Relaxed structures from a DFT study of Te on Sb's site at the Al core of the 30° Shockley partial in AlSb (F-43m)

They can include metastable forms and reference structures, such as a clean host or a free molecule. Learned potentials proposed many of the starting structures, and made any amorphous part.

The defect in the dipole's cell (Al288Sb287Te, charge +1), relaxed in r2SCAN:
576
Lattice="23.3494 -21.4254 1.0394 22.1577 21.4254 -0.9375 0 0 17.4789" pbc="T T T"
Sb 13.61 10.251 -0.4
Al 16.148 11.136 -0.263
Al 31.295 11.14 -0.33
Sb 18.728 6.681 -0.212
Sb 26.309 6.668 -0.178
Al 21.254 7.562 -0.176
Al 28.826 7.553 -0.238
Sb 21.231 10.237 -0.19
Sb 28.79 10.226 -0.241
Al 23.755 11.129 -0.185
Sb 16.181 13.815 -0.234
Al 18.717 14.703 -0.156
Al 26.277 14.694 -0.18
Al 18.796 4.007 -0.139
Al 26.384 3.994 -0.118
Sb 23.758 13.802 -0.146
Sb 18.792 17.377 -0.063
Sb 26.301 17.367 -0.096
Al 23.998 0.431 0.04
Al 16.572 0.453 0.047
Al 21.329 18.288 -0.037
Sb 14.118 -0.49 0.136
Al 14.143 -3.172 0.299
Al 29.268 -3.117 0.254
Sb 31.911 -7.558 0.422
Sb 34.464 -3.907 0.416
Al 11.688 -6.869 0.499
Al 34.442 -6.609 0.523
Sb 11.713 -4.239 0.507
Sb 9.137 -7.631 0.642
Al 6.647 -3.147 0.772
Al 37.023 -3.062 0.911
Sb 6.699 -0.455 0.932
Al 4.251 0.489 1.044
Sb 44.901 -0.459 1.166
Al 42.401 0.447 1.233
Sb 4.61 3.145 1.32
Sb 37.194 -0.404 1.367
Al 7.178 4.014 1.395
Sb 7.238 6.694 1.495
Al 37.579 4.079 1.616
Sb 37.62 6.74 1.655
Al 9.788 7.551 1.701
Sb 12.439 3.073 1.825
Sb 35.072 3.258 1.809
Al 32.587 7.618 1.804
Sb 32.565 10.279 1.832
Al 12.343 11.177 1.76
Sb 14.907 6.681 1.867
Sb 30.094 6.678 1.938
Sb 17.428 10.245 1.934
Sb 10.438 -0.67 1.996
Al 14.965 4.003 1.951
Al 30.159 4.001 2.004
Sb 22.527 6.669 2.013
Al 17.44 7.567 1.954
Al 25.048 7.555 2.006
Sb 25.015 10.229 1.993
Al 19.955 11.137 1.986
Al 27.535 11.117 1.951
Sb 19.98 13.81 2.03
Sb 27.524 13.787 1.985
Al 22.506 14.707 2.044
Sb 32.74 -0.451 2.119
Sb 20.074 3.111 2.067
Sb 27.652 3.107 2.069
Al 22.596 3.994 2.081
Sb 22.562 17.379 2.141
Al 25.086 18.287 2.115
Sb 25.3 -0.457 2.221
Al 20.236 0.441 2.244
Al 27.812 0.433 2.181
Sb 17.729 -0.453 2.292
Al 12.822 0.446 2.253
Sb 20.401 -18.299 2.396
Al 22.92 -17.39 2.358
Sb 22.992 -14.715 2.441
Al 22.99 -6.69 2.449
Sb 22.928 -4.016 2.376
Al 17.877 -3.126 2.404
Al 25.449 -3.129 2.382
Al 17.973 -13.806 2.505
Al 25.52 -13.823 2.452
Sb 17.976 -11.136 2.533
Sb 25.547 -11.146 2.482
Al 28.078 -10.259 2.529
Al 20.493 -10.25 2.484
Sb 20.47 -7.576 2.466
Sb 28.071 -7.581 2.5
Al 15.421 -6.709 2.55
Sb 15.377 -4.034 2.499
Sb 30.563 -4.009 2.48
Al 33.089 -3.074 2.531
Al 30.603 -6.686 2.581
Al 10.402 -3.284 2.619
Al 35.055 0.719 2.618
Sb 33.167 -11.177 2.69
Al 12.935 -10.29 2.675
Sb 12.921 -7.627 2.71
Sb 35.714 -7.553 2.741
Al 7.878 -6.754 2.84
Sb 7.888 -4.091 2.904
Al 38.261 -6.696 2.978
Al 8.165 0.459 3
Sb 38.324 -4.019 3.071
Al 40.886 -3.143 3.17
Sb 3.082 -0.458 3.237
Al 0.59 0.46 3.301
Sb 41.153 -0.475 3.399
Al 38.655 0.4 3.503
Sb 8.502 3.085 3.563
Sb 38.803 3.1 3.75
Al 11.078 3.913 3.943
Sb 11.074 6.617 3.917
Al 36.368 7.609 3.86
Al 33.87 4.178 4.005
Sb 33.829 6.817 3.995
Al 13.606 7.555 4.026
Sb 13.612 10.25 3.973
Al 31.31 11.139 4.038
Al 28.837 7.566 4.128
Sb 28.794 10.238 4.127
Al 16.147 11.145 4.101
Sb 16.17 13.824 4.141
Sb 16.252 3.11 4.177
Sb 31.426 3.106 4.175
Al 18.787 3.992 4.231
Al 26.388 3.993 4.249
Sb 18.718 6.669 4.153
Sb 26.322 6.67 4.185
Al 21.244 7.55 4.183
Sb 21.244 10.228 4.171
Al 23.764 11.14 4.173
Sb 23.772 13.811 4.214
Al 18.707 14.702 4.212
Al 26.297 14.704 4.185
Al 31.52 0.41 4.329
Sb 23.874 3.111 4.276
Sb 18.773 17.376 4.322
Sb 26.345 17.381 4.268
Al 21.308 18.285 4.337
Sb 21.535 -0.455 4.417
Sb 29.019 -0.461 4.411
Al 16.407 0.445 4.444
Al 24.039 0.437 4.398
Sb 24.166 -18.288 4.538
Al 19.146 -17.4 4.597
Al 26.702 -17.383 4.553
Sb 26.781 -14.708 4.641
Al 21.731 -13.823 4.634
Sb 24.258 -7.581 4.643
Sb 19.15 -4.02 4.585
Sb 26.729 -4.023 4.589
Al 21.66 -3.128 4.552
Al 29.254 -3.123 4.63
Sb 13.878 -0.471 4.562
Sb 19.214 -14.72 4.673
Al 29.32 -13.822 4.709
Sb 21.75 -11.146 4.666
Sb 29.359 -11.139 4.729
Al 16.72 -10.256 4.729
Al 24.274 -10.256 4.663
Sb 16.698 -7.587 4.719
Al 19.209 -6.693 4.653
Al 26.786 -6.697 4.671
Al 14.1 -3.142 4.673
Sb 14.214 -11.161 4.827
Al 31.898 -10.249 4.848
Sb 31.914 -7.555 4.79
Sb 34.481 -3.904 4.78
Al 11.628 -6.696 4.877
Al 34.446 -6.608 4.888
Sb 11.591 -3.999 4.891
Sb 9.13 -7.618 5.011
Al 6.714 -3.153 5.136
Sb 6.978 -0.471 5.241
Al 35.115 0.719 5.233
Al 37.062 -3.095 5.258
Al 4.449 0.457 5.375
Sb 44.821 -0.46 5.561
Al 42.323 0.451 5.639
Sb 37.431 -0.471 5.715
Sb 4.64 3.129 5.68
Al 7.196 4.005 5.744
Sb 7.249 6.687 5.852
Al 37.607 4.081 5.955
Sb 37.629 6.742 6.024
Sb 35.117 3.235 6.133
Al 9.794 7.551 6.064
Al 12.339 11.18 6.128
Sb 12.399 3.048 6.219
Sb 14.893 6.663 6.242
Al 32.584 7.628 6.207
Sb 32.565 10.286 6.214
Al 14.944 3.978 6.33
Al 30.151 4.005 6.341
Sb 30.091 6.681 6.306
Al 17.431 7.549 6.316
Sb 17.413 10.23 6.31
Al 27.539 11.114 6.326
Al 19.916 11.161 6.28
Sb 20.081 3.113 6.433
Sb 27.646 3.105 6.438
Sb 22.536 6.676 6.37
Al 25.066 7.543 6.375
Sb 25.01 10.218 6.351
Sb 19.987 13.818 6.406
Sb 27.517 13.782 6.361
Al 22.519 14.709 6.4
Sb 32.96 -0.391 6.472
Al 22.601 3.989 6.454
Sb 22.57 17.38 6.5
Al 25.096 18.29 6.469
Sb 17.76 -0.456 6.593
Sb 25.27 -0.463 6.611
Al 20.26 0.44 6.577
Al 27.771 0.431 6.582
Al 22.908 -17.389 6.732
Sb 20.385 -18.296 6.77
Sb 22.987 -14.713 6.813
Al 25.513 -13.814 6.824
Sb 20.468 -7.576 6.842
Al 22.988 -6.692 6.823
Sb 15.38 -4.039 6.839
Sb 22.924 -4.018 6.752
Sb 30.588 -3.987 6.844
Al 17.88 -3.13 6.758
Al 25.444 -3.133 6.755
Al 12.667 0.428 6.805
Al 17.979 -13.804 6.873
Sb 17.978 -11.133 6.907
Sb 25.547 -11.138 6.852
Al 28.081 -10.25 6.902
Al 20.495 -10.249 6.857
Sb 28.081 -7.571 6.87
Al 15.428 -6.713 6.904
Al 30.615 -6.67 6.949
Al 33.119 -3.04 6.889
Al 12.937 -10.293 7.01
Sb 12.925 -7.632 7.004
Sb 33.166 -11.178 7.057
Sb 35.707 -7.55 7.113
Al 7.874 -6.765 7.22
Al 10.376 -3.28 7.194
Sb 7.865 -4.106 7.312
Al 38.249 -6.687 7.359
Sb 38.303 -4.01 7.468
Sb 3.127 -0.452 7.529
Al 40.861 -3.129 7.552
Al 0.628 0.461 7.616
Al 8.004 0.487 7.557
Sb 10.371 -0.662 7.809
Sb 41.057 -0.455 7.821
Al 38.551 0.476 7.964
Sb 8.464 3.115 7.954
Sb 38.786 3.149 8.136
Al 36.364 7.615 8.227
Al 11.055 3.928 8.325
Al 33.869 4.056 8.348
Sb 11.064 6.627 8.289
Sb 13.606 10.252 8.339
Sb 33.854 6.727 8.354
Al 13.601 7.557 8.399
Al 31.299 11.14 8.409
Sb 16.278 3.118 8.545
Sb 31.392 3.133 8.534
Sb 18.715 6.69 8.528
Al 28.835 7.551 8.502
Te 21.23 10.239 8.549
Sb 28.792 10.224 8.498
Al 16.138 11.147 8.477
Sb 16.173 13.822 8.506
Al 31.607 0.47 8.616
Sb 23.873 3.104 8.648
Al 18.805 4.003 8.601
Al 26.39 3.986 8.622
Sb 26.319 6.661 8.561
Al 21.261 7.47 8.564
Al 23.847 11.155 8.555
Sb 23.745 13.813 8.593
Al 18.704 14.711 8.584
Al 26.283 14.689 8.56
Sb 26.297 17.363 8.643
Sb 29.098 -0.451 8.746
Sb 18.79 17.382 8.677
Al 21.329 18.288 8.703
Sb 21.488 -0.455 8.799
Al 24 0.427 8.78
Al 16.576 0.457 8.787
Sb 24.176 -18.289 8.898
Al 26.712 -17.387 8.908
Al 21.646 -3.128 8.923
Sb 14.12 -0.486 8.875
Al 19.146 -17.393 8.976
Sb 19.213 -14.716 9.046
Sb 26.785 -14.711 9.001
Al 21.731 -13.821 9.007
Sb 21.754 -11.144 9.036
Al 24.278 -10.254 9.035
Sb 24.265 -7.578 9.012
Al 19.196 -6.691 9.024
Al 26.792 -6.691 9.039
Sb 19.132 -4.016 8.957
Sb 26.74 -4.015 8.956
Al 14.145 -3.169 9.038
Al 29.269 -3.118 8.993
Al 29.326 -13.833 9.072
Sb 29.36 -11.148 9.096
Al 16.709 -10.256 9.1
Sb 16.68 -7.583 9.092
Sb 14.191 -11.14 9.196
Al 31.897 -10.253 9.217
Sb 31.909 -7.558 9.161
Al 11.689 -6.868 9.239
Sb 11.714 -4.238 9.247
Sb 34.462 -3.906 9.155
Al 34.439 -6.608 9.263
Sb 9.137 -7.631 9.381
Al 6.646 -3.151 9.511
Al 37.02 -3.061 9.65
Sb 6.698 -0.458 9.671
Al 4.251 0.488 9.784
Sb 44.901 -0.46 9.905
Al 42.4 0.449 9.972
Sb 37.193 -0.403 10.106
Sb 4.61 3.144 10.06
Al 7.178 4.014 10.134
Sb 7.238 6.693 10.234
Al 37.579 4.079 10.356
Sb 37.62 6.741 10.395
Al 9.788 7.551 10.441
Sb 35.072 3.258 10.549
Al 32.59 7.617 10.544
Al 12.34 11.178 10.501
Sb 12.44 3.074 10.565
Sb 14.906 6.681 10.608
Sb 32.568 10.278 10.57
Sb 10.438 -0.67 10.735
Al 14.967 4.002 10.694
Al 30.162 3.999 10.744
Sb 30.097 6.676 10.679
Al 25.063 7.544 10.745
Al 17.44 7.558 10.713
Sb 17.419 10.237 10.667
Al 27.539 11.118 10.688
Sb 27.522 13.787 10.728
Sb 20.074 3.112 10.81
Sb 27.655 3.104 10.811
Al 22.596 3.988 10.818
Sb 22.534 6.676 10.771
Sb 25.011 10.219 10.751
Al 19.917 11.162 10.811
Sb 19.983 13.822 10.763
Al 22.514 14.71 10.803
Sb 32.74 -0.451 10.86
Al 27.814 0.431 10.921
Sb 22.561 17.381 10.882
Al 25.087 18.285 10.857
Sb 17.73 -0.451 11.032
Sb 25.302 -0.459 10.96
Al 12.822 0.447 10.993
Al 20.238 0.44 10.984
Sb 20.402 -18.297 11.135
Al 22.921 -17.39 11.098
Sb 22.928 -4.016 11.115
Al 17.878 -3.126 11.143
Al 25.45 -3.131 11.121
Sb 22.992 -14.715 11.181
Al 17.973 -13.806 11.245
Al 25.519 -13.823 11.191
Sb 25.546 -11.146 11.222
Al 20.494 -10.25 11.223
Sb 20.47 -7.577 11.205
Sb 28.071 -7.581 11.24
Al 22.99 -6.69 11.188
Sb 15.377 -4.032 11.238
Sb 30.563 -4.01 11.22
Sb 17.977 -11.136 11.272
Al 28.078 -10.259 11.27
Al 15.422 -6.708 11.289
Al 30.602 -6.686 11.321
Al 33.088 -3.074 11.272
Sb 33.165 -11.177 11.429
Al 12.937 -10.29 11.414
Sb 12.922 -7.627 11.449
Al 10.402 -3.284 11.358
Al 35.054 0.72 11.359
Sb 35.712 -7.552 11.48
Al 7.879 -6.755 11.58
Sb 7.887 -4.092 11.644
Al 38.256 -6.692 11.723
Al 8.164 0.458 11.74
Sb 38.321 -4.017 11.81
Al 40.882 -3.139 11.911
Sb 3.082 -0.459 11.976
Al 0.589 0.46 12.04
Sb 41.151 -0.472 12.138
Al 38.653 0.402 12.243
Sb 8.502 3.084 12.302
Sb 38.803 3.102 12.49
Al 36.368 7.609 12.6
Al 11.078 3.912 12.683
Al 33.869 4.178 12.745
Sb 11.074 6.617 12.656
Sb 33.829 6.817 12.736
Sb 13.614 10.25 12.708
Al 13.606 7.555 12.771
Al 31.309 11.139 12.774
Sb 16.252 3.11 12.919
Sb 31.426 3.106 12.916
Sb 18.718 6.669 12.906
Sb 26.321 6.669 12.932
Al 21.244 7.549 12.947
Al 28.837 7.565 12.867
Sb 21.243 10.227 12.926
Sb 28.794 10.238 12.865
Al 16.149 11.144 12.856
Al 23.763 11.139 12.937
Sb 16.17 13.824 12.879
Al 26.297 14.703 12.932
Sb 23.874 3.11 13.014
Al 18.787 3.991 12.978
Al 26.388 3.992 12.988
Sb 23.772 13.81 12.969
Al 18.707 14.702 12.967
Sb 26.344 17.38 13.01
Al 24.039 0.436 13.134
Al 31.52 0.41 13.07
Sb 18.773 17.376 13.056
Al 21.308 18.286 13.082
Sb 21.536 -0.456 13.157
Sb 29.019 -0.461 13.152
Al 16.407 0.445 13.185
Sb 24.166 -18.289 13.277
Al 19.146 -17.399 13.337
Al 26.702 -17.384 13.292
Sb 19.15 -4.02 13.324
Sb 26.729 -4.023 13.329
Al 21.66 -3.128 13.291
Sb 13.878 -0.471 13.302
Sb 19.214 -14.72 13.413
Sb 26.781 -14.708 13.38
Al 21.731 -13.823 13.374
Al 29.32 -13.822 13.449
Sb 21.75 -11.146 13.406
Al 24.274 -10.256 13.403
Sb 24.258 -7.581 13.383
Al 19.209 -6.693 13.392
Al 26.786 -6.697 13.411
Al 14.1 -3.142 13.412
Al 29.254 -3.123 13.371
Sb 29.359 -11.139 13.468
Al 16.72 -10.257 13.469
Sb 16.697 -7.587 13.458
Sb 31.915 -7.555 13.53
Sb 34.481 -3.904 13.52
Sb 14.214 -11.161 13.566
Al 31.898 -10.249 13.589
Al 11.628 -6.697 13.616
Al 34.447 -6.608 13.63
Sb 11.591 -3.999 13.63
Sb 9.13 -7.619 13.75
Al 6.713 -3.153 13.876
Al 37.062 -3.095 14
Sb 6.978 -0.471 13.98
Al 35.115 0.719 13.974
Al 4.449 0.457 14.115
Sb 44.821 -0.46 14.301
Al 42.322 0.452 14.379
Sb 4.64 3.129 14.419
Sb 37.43 -0.471 14.455
Al 7.196 4.005 14.483
Sb 7.249 6.687 14.591
Al 37.606 4.081 14.695
Sb 37.629 6.742 14.765
Al 9.794 7.551 14.803
Sb 35.116 3.235 14.873
Al 32.581 7.628 14.947
Al 12.344 11.179 14.869
Sb 12.398 3.047 14.958
Sb 14.894 6.662 14.983
Sb 30.087 6.683 15.048
Sb 17.425 10.236 15.043
Sb 32.563 10.286 14.953
Al 14.942 3.978 15.072
Al 30.148 4.006 15.081
Sb 22.529 6.669 15.128
Al 17.43 7.556 15.074
Al 25.05 7.554 15.114
Sb 25.015 10.227 15.109
Al 19.952 11.131 15.106
Al 27.534 11.113 15.063
Sb 19.983 13.804 15.138
Sb 27.519 13.781 15.104
Sb 32.96 -0.391 15.212
Sb 20.08 3.111 15.177
Sb 27.643 3.107 15.18
Al 22.6 3.993 15.191
Al 22.51 14.706 15.159
Sb 22.57 17.379 15.24
Al 25.094 18.291 15.211
Sb 17.759 -0.459 15.333
Al 20.259 0.44 15.316
Al 27.769 0.433 15.322
Sb 25.269 -0.461 15.35
Sb 20.385 -18.296 15.51
Al 22.908 -17.388 15.472
Sb 22.924 -4.018 15.492
Al 17.879 -3.131 15.497
Al 25.443 -3.132 15.494
Al 12.666 0.428 15.545
Sb 22.987 -14.713 15.552
Al 17.979 -13.804 15.613
Al 25.514 -13.814 15.563
Sb 17.978 -11.133 15.647
Sb 25.548 -11.138 15.592
Al 20.494 -10.249 15.596
Al 28.081 -10.25 15.642
Sb 20.468 -7.576 15.582
Sb 28.081 -7.57 15.61
Al 15.427 -6.714 15.643
Al 22.987 -6.692 15.562
Sb 15.379 -4.04 15.579
Sb 30.588 -3.987 15.584
Al 33.12 -3.039 15.629
Al 12.935 -10.293 15.749
Sb 12.924 -7.632 15.743
Al 30.615 -6.67 15.689
Sb 33.169 -11.178 15.795
Sb 35.71 -7.551 15.852
Al 10.376 -3.28 15.933
Al 7.872 -6.765 15.96
Al 38.254 -6.691 16.103
Sb 7.865 -4.106 16.052
Sb 38.305 -4.012 16.207
Al 40.864 -3.132 16.293
Sb 3.127 -0.451 16.268
Al 8.004 0.487 16.296
Al 0.628 0.461 16.355
Sb 10.37 -0.662 16.549
Sb 41.058 -0.457 16.56
Al 38.552 0.475 16.704
Sb 8.463 3.115 16.693
Sb 38.786 3.148 16.875
Sb 11.063 6.627 17.029
Al 36.363 7.615 16.967
Al 11.054 3.927 17.064
Al 33.867 4.056 17.087
Sb 33.852 6.728 17.093
Al 13.6 7.557 17.138
Sb 16.274 3.111 17.284
Sb 31.39 3.135 17.274
Al 31.605 0.472 17.355
Sb 23.87 3.104 17.388
Sb 21.488 -0.455 17.538
Sb 29.097 -0.45 17.485
Sb 24.176 -18.289 17.637
Al 26.713 -17.386 17.647
Al 19.146 -17.394 17.716
Sb 26.786 -14.71 17.74
Al 21.731 -13.821 17.746
Sb 19.132 -4.016 17.696
Sb 26.739 -4.013 17.696
Al 21.645 -3.127 17.663
Sb 19.213 -14.716 17.786
Al 29.327 -13.833 17.811
Sb 21.754 -11.144 17.776
Sb 29.362 -11.148 17.835
Al 16.707 -10.256 17.839
Al 24.278 -10.253 17.774
Sb 16.679 -7.583 17.832
Sb 24.265 -7.577 17.752
Al 19.195 -6.691 17.764
Al 26.792 -6.689 17.779
Sb 14.189 -11.14 17.936
Al 31.9 -10.253 17.956
